First-principles data

hydroxylated α-cristobalite SiO2(101) (single silanols, 4.9 OH/nm²), band of the bend of CH bonded to two C and Ir (mixed with the twist of CH2 bonded to two C; the 3rd highest in wavenumber of 8 such; one mode per cell) at the reacting site after the step O-H* + Ir(EtCp)(cod) → O-Ir(cod)* + EtCpH (cod = 1,5-cyclooctadiene), 1.6 nm² cell by DFT-PBEsol (remark: such values missed their lab check in r2SCAN+rVV10; another conformer than in r2SCAN+rVV10; the product may have lower forms) -> harmonic wavenumber 1138 cm-1
amorphous Si3N4 with 4.3 NH2 and 4.3 NH per nm², band of the scissor of NH2 bonded to Si (4 modes per cell) at the reacting site before the step N-H* + HfCl4 → N-HfCl3* + HCl, 1.2 nm² cell by rev-vdW-DF2 (remark: such values missed their lab check in r2SCAN+rVV10; one small patch, and a learned potential made the glass) -> harmonic wavenumber (intensity-weighted mean) 1506 cm-1
uncovered (110) face of molybdenum, band of the Si-C stretch of CH3 bonded to Si (one mode per cell) at the reacting site after the step SiMe3(NMe2) → SiMe3* + NMe2*, 1.1 nm² cell by DFT-PBEsol (remark: such values missed their lab check in r2SCAN+rVV10; the product may have lower forms) -> harmonic wavenumber 645 cm-1